First-principles data

Calculations on the reaction Ru(hfac)2(CO)2* → Ru(CF3C(O)CC(CF3)O)(hfac)(CO)2* + H* on Ru(0001) precovered with 3.8 NH per nm² (1.59 nm² cell, hfac: hexafluoroacetylacetonate) with harmonic transition-state theory on r2SCAN+rVV10//rev-vdW-DF2 (remark: the same calculation in rev-vdW-DF2 missed its lab check on clean surfaces' barriers; may be too fast, as any rise to the separated fragments isn't counted) yield a log10 of the forward rate constant in s⁻¹ at 200 °C of 5.7, a log10 of the forward rate constant in s⁻¹ at 300 °C of 6.9 and a log10 of the forward rate constant in s⁻¹ at 400 °C of 7.8.